DFT results

According to DFT-r2SCAN, Ir10Cu2Au16Be12Cd2Al3 (space group Cm) has a V/N of 13.7 Å^3/atom.

At the DFT-r2SCAN level, the Fe-Sn compound Fe5Sn7 (space group I4mm) shows a rigidity modulus of 40 GPa and a modulus of elasticity of 99 GPa.

According to DFT-r2SCAN, the titanium nickel antimonide Ti2Ni3Sb3 (space group Imm2) has a V/N of 18.7 Å^3/atom.

At the derived from a search for surface states (r2SCAN) level, ZnInAl4As5Te (space group Pmn21) shows a semi-local surface gap normalised to the bulk value, Eg,surf/Eg,bulk of 98 %.

According to DFT-r2SCAN, ordered In0.5Ga0.25Al0.25As (space group Pc) has a ΔHf of -0.45 eV per atom.

At the DFT-r2SCAN level, gadolinium aluminum garnet (Gd3Al5O12) (remark: the magnetic order is undecided) shows a maximum atomic magnetic moment μ_max of 6.87 μ_B, a magnetic polarization J of 0.00 T and an energy of the lowest non-ferromagnetic order relative to the ferromagnetic state of -1 meV per magnetic atom.

According to DFT-HSE06, GaMo4S8 (space group F-43m) has a calculated Eg (direct) of 1.10 eV.

According to r2SCAN+rVV10, Mg3In2AlP3Se3 (space group Pmn2_1) has a V/N of 24.9 Å^3/atom.

According to r2SCAN+rVV10, Li2BeB4C4 (space group P2_1/m) has a rigidity modulus of 148 GPa and a modulus of elasticity of 347 GPa.

At the r2SCAN+rVV10 level, the potassium platinum gallium germanide KPtGa4Ge2 (space group P4/mmm) shows a rigidity modulus of 16 GPa and a modulus of elasticity of 44 GPa.

At the DFT-r2SCAN level, the (10-10) surface of NiAs-type AlAs (space group P63/mmc) shows an E_surf of 0.80 J/m².

According to DFT-r2SCAN, the (10-11) surface of CsTe2O6 (space group R-3m) has an ionization energy of 5.19 eV.

According to DFT-r2SCAN, the technetium aluminum germanide Tc9Al8Ge10 (space group I4mm) has a ΔHf of -0.41 eV per atom.

According to DFT-r2SCAN, Ta2CdC (space group R-3m) has a ΔHf of -0.44 eV per atom.

According to DFT-r2SCAN, the Ba-Rh-Cu-Al compound BaRhCu2Al2 (space group P4/nmm) has a V/N of 21.2 Å^3/atom.

At the DFT-r2SCAN level, A15 Ta3Si (space group Pm-3n) shows a mass per unit volume of 14.31 g/cc, a cohesion energy of 7.44 eV per atom and a Fermi-level density of states of 1.154 per eV per atom. As measured, Ta3Si (PTi3 type, P42/n) has a density of 14.11 g/cm³.

At the DFT-HSE06 level, the cadmium palladium tin oxide CdPdSn2O6 (space group Cmmm) shows a calculated Eg of 1.32 eV.

According to DFT-r2SCAN, the Sc-Mg-Ir compound ScMgIr2 (space group Fm-3m) has a ΔHf of -0.77 eV per atom.

At the r2SCAN+rVV10 level, Ba4SmSbS4 (space group I4/m) shows a V/N of 32.5 Å^3/atom.

According to DFT-r2SCAN, the titanium gallium tin boride Ti7Ga2Sn2B8 (space group Pmn2_1) has a mass per unit volume of 5.73 g/cc, a decomposition energy ΔEd (compound minus competing phases) of 21 meV atom⁻¹, a cohesion energy of 5.82 eV per atom and a Fermi-level density of states of 0.26 per eV per atom.

According to DFT-r2SCAN, CuInTiS3 (space group Cmcm) has a bulk elastic modulus of 42 GPa.

According to DFT-r2SCAN, Cr4AlB4 (space group Immm) has a V/N of 8.8 Å^3/atom.

At the DFT-r2SCAN level, the (1 0 2) face of yttrium palladium silicide Y2Pd5Si2 (space group P4/mmm) shows an electron work function of 4.12 eV.

According to DFT-r2SCAN, the (100) surface of Mn5FeCo6 (space group Cmmm) has an electron work function of 4.44 eV.